Calculated properties

crystal, space group, system, theory, remark, result
N6Ta3TiW2, "P3m1, #156", -, PBEsol+DMFT, -, largest local d moment surviving at long times in the paramagnet 0.192 μB; largest instantaneous d-electron local moment 1.400 μB
CoSiZr, "Pnma, #62", "(001) slab, film thickness 10.6 Å", PBEsol+DMFT, -, largest local d moment surviving at long times in the paramagnet 0.278 μB; largest instantaneous d-electron local moment 1.420 μB; m*/m_band 1.242
CrInSe3, "Cmc2_1, #36", -, PBEsol+DMFT, -, largest local d moment surviving at long times in the paramagnet 3.285 μB; largest instantaneous d-electron local moment 3.480 μB
B3V, "C2/m, #12", -, PBEsol+DMFT, -, largest local d moment surviving at long times in the paramagnet 0.027 μB; largest instantaneous d-electron local moment 1.740 μB; m*/m_band 1.124
Al2FeRh, "P4/mmm, #123", "(110) slab, film thickness 4.1 Å", PBEsol+DMFT, -, largest local d moment surviving at long times in the paramagnet 1.864 μB; largest instantaneous d-electron local moment 2.301 μB
Al8Mn5, "R3m, #160", "Si on the Al site (SiAl) (next to 8 Al and 3 Mn), substituted fraction x = 1/16", PBEsol+DMFT, -, largest local d moment surviving at long times in the paramagnet 0.709 μB; largest instantaneous d-electron local moment 2.084 μB
Ba2V3O9, P21, "Cl substituting for O (site 9 of 9), 1 in 18", PBEsol+DMFT, -, largest local d moment surviving at long times in the paramagnet 1.912 μB; largest instantaneous d-electron local moment 2.165 μB
O6RuScSr2, "R-3, #148", "N on the O site (NO), substituted fraction x = 1/18", PBEsol+DMFT, not the ground state, largest local d moment surviving at long times in the paramagnet 2.379 μB; largest instantaneous d-electron local moment 2.688 μB